formula & system & method & remark & areal density of contacts between aluminum in the film and platinum in the electrode [per nm²] & length of the shortest contact between aluminum in the film and platinum in the electrode [Å] & avg. contact length, film Al to electrode Pt [Å] \\
\hline
Pt(111)/w-Al₀.₆₇Sc₀.₃₃N(0001)/Pt(111) capacitor in short circuit & 8 cation planes thick, ordered alloy with zigzag chains of the rarer cation, fcc Pt strained to fit the film, abrupt single-domain model, with Si in place of all the outermost cations at its top interface, polarized toward the top interface, at the interface that the polarization points away from & r²SCAN+rVV10 & not checked against measurements; an electrode reconstructed & 21.7 & 3.02 & 3.05 \\